DFT results

[optB86b-vdW] La2YRhPd2Sn3 [Amm2], (010)-oriented surface, 19.6 Å thick film: density of states within about 0.2 eV of the Fermi level = 0.552 states/eV per atom
[r²SCAN] La4Te3S [R-3m]: density of states within about 0.2 eV of the Fermi level = 0.598 states/eV per atom
[PBEsol] TaMo6 [R-3]: density of states within about 0.2 eV of the Fermi level = 0.520 states/eV per atom, shear modulus (Hill average) = 120.8 GPa, Young's modulus (Hill average) = 315.5 GPa, elastic constant C11 = 425.1 GPa, elastic constant C12 = 183.2 GPa, elastic constant C13 = 203.6 GPa
[HSE06] ScPd2In2 [P-3m1]: density of states within about 0.2 eV of the Fermi level = 0.298 states/eV per atom
[HSE06] Pd3In2Sb, slab cut parallel to the (110) plane, slab thickness of about 12 Å, indexed in the ordered cell, In atoms nearest the surface replaced with Tl: density of states within about 0.2 eV of the Fermi level = 0.362 states/eV per atom
[BEEF-vdW] Cu3Si [P63/mmc], (0001)-oriented surface, 10.2 Å thick film: density of states within about 0.2 eV of the Fermi level = 0.373 states/eV per atom
[optPBE-vdW] Co2Cu5 [C2/m], (100)-oriented surface, 12.3 Å thick film: density of states within about 0.2 eV of the Fermi level = 0.738 states/eV per atom, spin polarisation near the Fermi level = -53.02 %, largest spin moment on one atom = 1.599 μB
[PBEsol] CaMgIn [Pnma], (001)-oriented surface, 17.5 Å thick film: density of states within about 0.2 eV of the Fermi level = 0.750 states/eV per atom
[HSE06] Ta2Au [Fmmm], (010)-oriented surface, 10.6 Å thick film: density of states within about 0.2 eV of the Fermi level = 0.684 states/eV per atom
[HSE06] MgYAuCu, (110) film, about 7 Å thick (remark: doubtful): density of states within about 0.2 eV of the Fermi level = 0.415 states/eV per atom
[HSE06] FeAuSb4 [P21/c], (010) surface, 6.4 Å film: density of states within about 0.2 eV of the Fermi level = 0.184 states/eV per atom, spin polarisation near the Fermi level = -31.99 %, largest spin moment on one atom = 1.727 μB
[N12] LaRuIn4 [Pmma], (001)-oriented surface, 22.2 Å thick film: density of states within about 0.2 eV of the Fermi level = 0.577 states/eV per atom
[mBEEF] LiNi2Si [Fm-3m], (110)-oriented surface, 9.7 Å thick film: density of states within about 0.2 eV of the Fermi level = 0.540 states/eV per atom
[PBEsol] Ge3C [R-3m]: density of states within about 0.2 eV of the Fermi level = 0.100 states/eV per atom, shear modulus (Hill average) = 54.05 GPa, Young's modulus (Hill average) = 135.8 GPa, elastic constant C11 = 153.3 GPa, elastic constant C12 = 55.65 GPa, elastic constant C13 = 50.60 GPa
[HISS] Ca2Cu3, slab cut parallel to the (10-10) plane, with a thickness of about 11 Å (remark: doubtful): density of states within about 0.2 eV of the Fermi level = 0.463 states/eV per atom
[PBEsol] TaPtCuZn [F-43m], (110) surface, 13.0 Å film: density of states within about 0.2 eV of the Fermi level = 0.605 states/eV per atom
[LDA] BaCuSn [P4/nmm], (100)-oriented surface, 7.0 Å thick film (remark: doubtful): density of states within about 0.2 eV of the Fermi level = 0.946 states/eV per atom
[HISS] Nb5Mo4Ru [P4/mmm]: density of states within about 0.2 eV of the Fermi level = 0.425 states/eV per atom
[PBEsol] BaSr2RhO5 [Immm], (100) surface, 7.6 Å film: density of states within about 0.2 eV of the Fermi level = 0.433 states/eV per atom, spin polarisation near the Fermi level = -83.82 %, largest spin moment on one atom = 0.577 μB
[r²SCAN] Ba2Sr2Ca3 [P-1], (010)-oriented surface, 17.0 Å thick film: density of states within about 0.2 eV of the Fermi level = 1.395 states/eV per atom
[PBEsol] TiVGe [P4/nmm], (101)-oriented surface, 9.5 Å thick film: density of states within about 0.2 eV of the Fermi level = 0.951 states/eV per atom
[PBEsol] Ti3Sn [Cmcm], (110) surface, 15.0 Å film: density of states within about 0.2 eV of the Fermi level = 1.269 states/eV per atom
[r²SCAN] Zr4N5, slab cut parallel to the (100) plane, approx. thickness 11 Å, O instead of the outermost N: density of states within about 0.2 eV of the Fermi level = 0.249 states/eV per atom
[PBEsol] TaNb2Mo5 [I4/mmm], (100)-oriented surface, 9.0 Å thick film: density of states within about 0.2 eV of the Fermi level = 0.784 states/eV per atom
[PBEsol] TiPtGa [P63/mmc]: density of states within about 0.2 eV of the Fermi level = 0.597 states/eV per atom
[HSE06] Sc3CoAl3Sn2 [P-62m], (10-10) surface, 12.0 Å film: density of states within about 0.2 eV of the Fermi level = 0.388 states/eV per atom
[r²SCAN] Ru3CoNi2 [Cm], (010) surface, 7.8 Å film: density of states within about 0.2 eV of the Fermi level = 1.173 states/eV per atom, spin polarisation near the Fermi level = -5.26 %, largest spin moment on one atom = 1.941 μB
[vdW-DF2] Mg3Y3PdCu2 [P-62m], (10-10)-oriented surface, 12.8 Å thick film: density of states within about 0.2 eV of the Fermi level = 0.978 states/eV per atom
[LDA] CoTi2Ge2 [P4/mbm], (100)-oriented surface, 9.1 Å thick film: density of states within about 0.2 eV of the Fermi level = 0.612 states/eV per atom
[LDA] BaFe2Si2 [I4/mmm]: density of states within about 0.2 eV of the Fermi level = 0.767 states/eV per atom
[LDA] Y2AuSi2 [P4/mbm], (100)-oriented surface, 6.8 Å thick film (remark: doubtful): density of states within about 0.2 eV of the Fermi level = 0.563 states/eV per atom
[PBEsol] MgHf2Ir3 [P4/mmm], (101)-oriented surface, 6.0 Å thick film: density of states within about 0.2 eV of the Fermi level = 0.652 states/eV per atom